r2SCAN gives HfSn2 in P6222 (+1.2% biaxial strain in the (0001) plane) a relative change in the (0001) interplanar spacing of -0.377 %.
GW (G0W0@PBE) predicts that NaNbO2 in P63/mmc has a theoretical min. direct gap of 2.464 eV.
non-SCC DFTB+LJ (tight binding) gives h-BN (uniaxial strain ε = -0.8% along [11̄00]) (remark: doubtful) a hole effective mass (harmonic mean over directions) of 0.939 m0.
GFN1-xTB (tight binding) predicts that wurtzite Si₀.₅Ge₀.₅ has a G_H of 37.49 GPa, a polycrystalline Young's modulus (Hill) of 96.56 GPa and an energy difference ΔE with respect to the Pmm2 phase of 18.43 meV per atom.
r2SCAN predicts that RuMnS₄ in Cmmm (remark: not the ground state) has a total magnetic moment per atom of 0.43 μ_B/atom.
PW91 predicts that SrHgPI in Pmm2 has a formation energy of -0.88 eV per atom.
PBE predicts that SnWO5 in Pmn21 (-2.4% uniaxial strain along [001]) has a hole effective mass (harmonic mean over directions) of 3.171 m0.
PBEsol gives RhCo in P3m1 (+2.4% biaxial strain in the (0001) plane) a relative change in the (0001) interplanar spacing of -1.529 %.
PBEsol gives IrRhCo₂ in Cm (uniaxial strain ε = -2% along [010]) a mean density of states in a window of roughly ±0.2 eV centred on E_F of 1.446 states/eV per atom, an average band velocity magnitude at E_F of 3.078 10⁵ m/s, a near-E_F spin polarization of 0.26 %, a maximum atom-resolved spin moment of 1.105 μ_B, a strain energy per atom of 7.010 meV per atom and a stress along the uniaxial loading direction (positive for tension) of -9.321 GPa.
PBE predicts that Pt₂NiCd in C2/m has a mean density of states in a window of roughly ±0.2 eV centred on E_F of 0.969 states/eV per atom and an average band velocity magnitude at E_F of 3.352 10⁵ m/s.
PBEsol predicts that GaAlNAs in P3m1 ((0001) biaxial strain, ε = +1.6%) has a mean density of states in a window of roughly ±0.2 eV centred on E_F of 0.097 states/eV per atom, a strain energy per atom of 5.100 meV per atom and a mean in-plane stress (negative in compression) of 3.138 GPa.
r2SCAN predicts that ordered Ba₀.₅Sr₀.₅ZrO₃ in P4/mmm has a unit-cell edge length a of 4.178 angstrom, a c-axis length of 8.356 angstrom, a calculated density of 5.731 g/cm^3, a mean NN distance of 2.253 angstrom, a smallest first-neighbour distance of oxygen of 2.062 angstrom and a largest O–ligand distance in the first coordination shell of 2.116 angstrom.
LDA gives Ca₄P₂O in I4/mmm (under biaxial strain of +2.25% in the (110) plane, other dimensions fixed) a mean NN distance of 2.523 angstrom, a smallest first-neighbour distance of oxygen of 2.230 angstrom and a largest O–ligand distance in the first coordination shell of 2.230 angstrom.
revTPSS gives MoSeTe in Pm a theoretical min. direct gap of 0.845 eV.
PBE gives NaCrTeS₄ in P2/m (uniaxial strain ε = -4.5% along [010]) a unit-cell edge length a of 6.477 angstrom, a lattice parameter b of 3.528 angstrom, a c-axis length of 7.325 angstrom, a calculated density of 3.368 g/cm^3, a mean NN distance of 2.521 angstrom and a smallest first-neighbour distance of sulfur of 2.423 angstrom.
PBE gives CuAu-ordered Ga₀.₅Al₀.₅N a calculated density of 4.618 g/cm^3, a mean NN distance of 1.924 angstrom, a unit-cell edge length a of 3.169 angstrom, a c-axis length of 4.465 angstrom and a shortest Ga–X distance (X any atom) of 1.969 angstrom.